Calculations on NaAgFeBr4 [P2/m, No. 10] with LAK (remark: doubtful: it includes the strain energy of another functional's geometry) yield an energy of mixing ΔE_mix (reference states: Ag2FeBr4 and Na2FeBr4, both in space group Cmmm) of 4.656 meV/atom.